Simulation summary

| crystal | system | method | remark | smallest-magnitude principal value of the ⁶¹Ni hyperfine tensor [MHz] | intermediate-magnitude principal value of the ⁶¹Ni hyperfine tensor [MHz] | ⁶¹Ni principal hyperfine coupling constant (largest in magnitude) [MHz] | core spin-polarization part of the ⁶¹Ni Fermi contact interaction [MHz] |
|---|---|---|---|---|---|---|---|
| AlN | Ni(Al), charge -2, spin 1/2, about Cs symmetry, nucleus: Ni with 4 N at 2.06 to 2.18 Å, part of the defect and with the most spin | HSE06 | transition-metal guests' couplings missed their lab check; much of the isotropic part may be the PAW potential's error; the orbital term is left out, and may be large | 81.0 | -104 | 192 | 90.6 |